Pt2Sn2Sr (space group C2/m) by r2SCAN meta-GGA -> wavelength (dip in reflectance) 440 nm, reflectance (dip in reflectance) 37 %
(O2)Zn2F5 (space group Cmmm) by r2SCAN meta-GGA -> wavelength (dip in reflectance) 530 nm, reflectance (dip in reflectance) 3 %
Fe6Ga (space group R-3m) by r2SCAN meta-GGA -> wavelength (dip in reflectance) 410 nm, reflectance (dip in reflectance) 48 %
Sc3Mg2 (space group P4/mmm) by r2SCAN meta-GGA -> wavelength (dip in reflectance) 700 nm, reflectance (dip in reflectance) 51 %
Fe2GaO9Sr3 (space group P-3m1) by r2SCAN+U -> wavelength (dip in reflectance) 550 nm, reflectance (dip in reflectance) 19 %
Al4PdRhSr2 (space group Amm2) by r2SCAN meta-GGA -> wavelength (dip in reflectance) 400 nm, reflectance (dip in reflectance) 37 %
Au2BiSb2 (space group R-3m) by r2SCAN+rVV10 -> wavelength (dip in reflectance) 530 nm, reflectance (dip in reflectance) 57 %
BaMgPt (space group P4/nmm) by r2SCAN meta-GGA -> wavelength (dip in reflectance) 460 nm, reflectance (dip in reflectance) 39 %
AlMgSi (space group P4/nmm) by r2SCAN meta-GGA -> wavelength (dip in reflectance) 590 nm, reflectance (dip in reflectance) 30 %
GeTiTm (space group P4/nmm) by r2SCAN meta-GGA -> wavelength (dip in reflectance) 690 nm, reflectance (dip in reflectance) 41 %
CsInH (space group R-3m) by r2SCAN+rVV10 -> wavelength (dip in reflectance) 610 nm, reflectance (dip in reflectance) 31 %
B2Mg2Pd5Zn (space group P4/mbm) by r2SCAN meta-GGA -> wavelength (dip in reflectance) 550 nm, reflectance (dip in reflectance) 51 %
As2K6Pt (space group R-3m) by r2SCAN+rVV10 -> wavelength (dip in reflectance) 660 nm, reflectance (dip in reflectance) 22 %
As2Ca2CuNi (space group P-6m2) by r2SCAN meta-GGA -> wavelength (dip in reflectance) 570 nm, reflectance (dip in reflectance) 31 %
CPdRuY2 (space group P4/mmm) by r2SCAN meta-GGA -> wavelength (dip in reflectance) 500 nm, reflectance (dip in reflectance) 37 %
CaIn8Rh4 (space group I4/mmm) by r2SCAN meta-GGA -> wavelength (dip in reflectance) 460 nm, reflectance (dip in reflectance) 39 %